Formula, Case, Theory, Remark, Al 2p3/2 relative binding energy (substrate line set to zero) [eV], Initial-state term of ΔEB(Al 2p3/2) relative to the substrate line [eV], Core-hole screening contribution to the Al 2p3/2 BE shift relative to the substrate signal [eV]
bare non-crystalline Al₂O₃, "surface Al atom (bonded to 4 O; 2.4 Å below the adsorbate-free surface's top heavy atom) beside reacted HfCl4 (split into Cl3Hf (on Al and O) and Cl (on Al)), adsorbate coverage of 0.90 per nm²", r²SCAN ΔSCF on r²SCAN+rVV10 geometries, "its lab check passed, but had no case like this; one small patch, and a learned potential made the glass; other products may be lower", 0.42, 0.38, 0.04